DFT-HSE06 predicts that the Ni_Si defect in silicon (Si) (global-minimum configuration found for each charge state) (remark: a charge isn't stable at this strain) has a formation energy shift for q = +1 at EF = EV under -2% in-plane biaxial strain on (001), energetically preferred orientation of -224 meV, a formation energy shift for q = +1 at EF = EV under +2% in-plane biaxial strain on (001), energetically preferred orientation of 160 meV and a strain-induced shift in formation energy for the lowest-energy defect orientation, uniaxial stress along [110], -1% strain, q = +1, EF = E_VBM of 16 meV. ωB97M-V//ωB97X-D3(BJ) gives dissociative electron attachment to gas-phase ReH3 yielding H⁻ and ReH2 (remark: not checked against measurements; a ground state's spin is unsure) a thermodynamic threshold (T = 0 K) of 1.90 eV. RPBE//rev-vdW-DF2 predicts that atomic C adsorbed on Ni/Si-terminated NiSi(010) (axes b < a < c) (remark: the same calculation in rev-vdW-DF2 missed its lab check) has a formation energy w.r.t. CH4(g) + H2(g) of 2.12 eV. r2SCAN+rVV10 predicts that a (10-10)-cut slab of B4 (wurtzite, P63mc) AlN with 6 cationic layers and vacuum on both sides (both in-plane lattice parameters strained by +2%, bare faces) (remark: not checked against measurements) has an effective coordination number (ECoN) of cation layer 1, counted from the surface (average of the two surfaces) of 3.4, an effective coordination number (ECoN) of cation layer 2, counted from the surface (average of the two surfaces) of 4.0 and an effective coordination number (ECoN) of cation layer 3, counted from the surface (average of the two surfaces) of 4.0. ωB97M(2) with measured sublimation enthalpies gives the reaction IrH(CO)4(g) + 9/4 O2(g) → Ir(s) + 4 CO2(g) + 1/2 H2O(g) (remark: the same calculation in ωB97M-V missed its lab check) a ΔHr at 298 K of -10.56 eV. r2SCAN on r2SCAN+rVV10 geometries gives a free-standing (001) slab of monoclinic (P21/c) HfO2 with 6 cation layers (2×1 cell, bare, doped with 1 Si for Hf per 53 Å² cell, dopants in the outermost cation layer) (remark: the same calculation in r2SCAN+rVV10 missed its lab check; includes a lasting rearrangement of the host) a segregation energy relative to the film center (negative = favorable) of -2.077 eV per Si. DFT-r2SCAN gives V_O with added N near the a-SiO2/a-InGaZnO4 interface (within non-crystalline SiO2, 0.3 Å from interface no. 1) (remark: one site in one model; a metastable level in HSE06; includes a wider rearrangement of the stack; the same calculation in HSE06 missed its lab check) a +3/+2 CTL referenced to the VBM of amorphous InGaZnO4 of 1.13 eV, a +2/+1 CTL referenced to the VBM of amorphous InGaZnO4 of 0.48 eV, a +1/0 CTL referenced to the VBM of amorphous InGaZnO4 of 1.02 eV and a 0/-1 CTL referenced to the VBM of amorphous InGaZnO4 of 1.33 eV. HSE06 on r2SCAN+rVV10 geometries predicts that the 4-formula-unit SrTiO3 perovskite supercell with 1 Ba substituted for Sr ((001) film clamped to the lattice of LaNiO3, space group Cmm2) (remark: not checked against measurements; for one orientation of the dopants) has a computed VBM–CBM gap of 3.61 eV.